- K2AgBr3 [P-3m1]: DFT-PBEsol (remark: without LO-TO splitting) top zone-centre optical mode 163 cm-1
- GeHgSe2 [#31], +1.2% biaxial strain in the (001) plane: DFT-PBE (remark: doubtful: it relaxed to a cell whose proportions differ from the given one's by over 8%) strain energy 0.579 meV per atom, average in-plane normal stress (+ tensile, − compressive) 0.419 GPa